First-principles data

formula, symmetry, system, functional, remark, result
Hf3Si5Ge, C2, -, HSE12, -, calculated band-gap energy 0.00 eV
LiGeBiS3, P3m1, -, HSE, -, formation enthalpy -0.55 eV atom⁻¹
GaNBr, C2/m, -, HSE, -, effective mass of electrons 0.47 m₀
CuO, P42/mmc, -, optB86b-vdW, -, "near-Fermi-level density of states (DOS, window half-width ≈ 0.2 eV) 0.553 states/eV per atom; mean magnitude of the group velocity on the Fermi surface 2.995 10⁵ m/s"
CuGaSnSe4, I-4, -1% biaxial strain in the (001) plane, GGA-PBEsol, -, atomic volume 24.1 Å³ per atom
Lu6Ga2N, Fm-3m, -, vdW-DF-cx, -, "near-Fermi-level density of states (DOS, window half-width ≈ 0.2 eV) 0.789 states/eV per atom"
NbW2MoSe8, P3m1, -, optB86b-vdW, -, formation enthalpy -0.65 eV atom⁻¹
ordered BaSi0.25Ge0.75, Cm, uniaxially strained by +0.8% along [010], rev-vdW-DF2, -, "near-Fermi-level density of states (DOS, window half-width ≈ 0.2 eV) 0.351 states/eV per atom"
Sn3CuNi2, R-3c, in the unit cell of Sn3CuAg2, WC, -, "near-Fermi-level density of states (DOS, window half-width ≈ 0.4 eV) 0.646 states/eV per atom"
willemite-II Si3N4, I-43d, +1.5% biaxial strain in the (001) plane, GFN1-xTB (tight binding), doubtful, directionally averaged hole effective mass (harmonic mean) 2.408 m₀
La2AsBi, Imma, -, PET-OMAD-S (machine-learned potential), -, atomic volume 32.3 Å³ per atom
BaB2GeO6, R-3, -, GGA-PBEsol, -, Hill shear modulus 49.77 GPa; Young's modulus (Voigt–Reuss–Hill average) 131.1 GPa; stiffness matrix element C11 271.1 GPa; stiffness matrix element C12 80.52 GPa; stiffness matrix element C13 85.28 GPa